Computed values

decomposition of surface-bound CH$_{2}$NH$_{2}$ to surface-bound CHNH$_{2}$ and hydrogen adatom on Ru(0001)
functional: r²SCAN+rVV10//rev-vdW-DF2
remark: not checked against measurements
reaction energy (each species adsorbed separately): -0.26 eV